MACE-MPA-0 (machine-learned potential) run on tetragonal Hf5RhCo4 in P4/mmm, tetragonal finished: B0 = 148 GPa
SevenNet-0 (machine-learned potential) run on BeCu3Te4 in P-43m finished: formation energy per atom = -0.12 eV/atom
rev-vdW-DF2 run on monoclinic La4Zn4Al3In in Pm, monoclinic, -2.25% uniaxial strain along [100] finished: electronic DOS in a window of about ±0.4 eV centered on the Fermi energy = 0.616 states/eV per atom
LDA run on hcp nickel, +3% uniaxial strain along [0001], other dimensions held finished: magnetization M = 0.60 Bohr magnetons per atom [experiment: unstrained Ni (Fm-3m): saturation moment per atom 0.6 μB (bulk)]
GLLB-SC run on hexagonal indium monosulfide in P63/mmc, hexagonal, at 2 GPa finished: me* = 0.18 m_e [experiment: InS (orthorhombic, Pnnm) at ambient pressure: electron mass 0.4 m_e]
PBEsol run on hexagonal Cd4Pd2GaAl in P-6m2, hexagonal finished: electronic DOS in a window of about ±0.2 eV centered on the Fermi energy = 0.222 states/eV per atom
rSCAN run on MgBi2O6 in P-31m finished: average volume per atom = 12.8 Å3/atom
PBEsol run on Ti4MoIr3 in I4/mmm finished: electronic DOS in a window of about ±0.2 eV centered on the Fermi energy = 0.535 states/eV per atom, shear modulus (VRH average) = 83.58 GPa, Hill-averaged Young's modulus = 224.4 GPa, c11 = 370.3 GPa, c12 = 163.2 GPa, c13 = 166.3 GPa
HSE06+D3(BJ) run on trigonal Mo3S2Te4 in P3m1, trigonal, at 1.5 GPa finished: calculated band gap = 0.00 eV
r2SCAN run on tetragonal CrFe5Al2 in I4/mmm, tetragonal (remark: doubtful: it relaxed to a cell whose proportions differ from the given one's by over 8%) finished: average volume per atom = 12.3 Å3/atom
r2SCAN+rVV10 run on rhombohedral Ge3Sc2Se3Te3 in R3m, rhombohedral finished: lattice constant a = 3.935 Å, c lattice constant = 65.74 Å, mass density = 5.240 g/cm^3, average nearest-neighbor distance ⟨dNN⟩ = 2.713 Å, min. Te–1NN distance = 2.724 Å, longest Te–neighbour distance in the first coordination sphere = 2.744 Å
PET-OMat-S (machine-learned potential) run on tetragonal SrHg2Ga2 in P4/nmm, tetragonal, -1% biaxial strain in the (110) plane finished: average volume per atom = 24.9 Å3/atom
PBEsol run on rhombohedral SnRhF6 in R-3, rhombohedral finished: average volume per atom = 14.8 Å3/atom
HSE06 run on ScAlCl6, sheet, +1.5% biaxial strain in its plane finished: calculated band gap = 5.35 eV
PBEsol run on FeCuSi in Cmcm, at 8 GPa finished: electronic DOS in a window of about ±0.4 eV centered on the Fermi energy = 0.538 states/eV per atom, largest atomic spin magnetic moment = 1.365 Bohr magnetons
r2SCAN run on monoclinic Y4SnTe4 in C2/m, monoclinic, +0.75% biaxial strain in the (100) plane finished: average volume per atom = 33.5 Å3/atom
PET-MAD-S 1.6 (machine-learned potential) run on orthorhombic Hf2TiN in Cmmm, orthorhombic finished: average volume per atom = 16.3 Å3/atom
r2SCAN+rVV10 run on monoclinic FePS4 in C2/m, monoclinic, on the lattice of FePSe4 finished: magnetization M = 0.17 Bohr magnetons per atom
GAM run on orthorhombic Ti4Ru2Fe4Ir2Zn3Ga in Fmm2, orthorhombic, at 2 GPa (remark: doubtful) finished: magnetization M = 0.38 Bohr magnetons per atom
PBEsol run on Y3AlO6 in R-3, at 9 GPa finished: enthalpy relative to the R3 phase = -58.88 meV per atom
rev-vdW-DF2 run on trigonal TiReS4 in P-3m1, trigonal, at 3 GPa finished: average volume per atom = 17.3 Å3/atom
MS-PBEl run on trigonal LaInGeN2O2 in P3m1, trigonal finished: average volume per atom = 16.5 Å3/atom
TPSS run on tetragonal Mn2Pt10AsP in I4/mmm, tetragonal, spins ferromagnetic (remark: doubtful: it includes the strain energy of another functional's geometry) finished: formation energy per atom = -0.34 eV/atom
r2SCAN run on monoclinic IrCu3 in C2/m, monoclinic finished: lattice constant a = 8.656 Å, b = 2.619 Å, c lattice constant = 4.462 Å, mass density = 12.84 g/cm^3, average nearest-neighbor distance ⟨dNN⟩ = 2.569 Å, lattice angle β of the conventional cell = 101.7 deg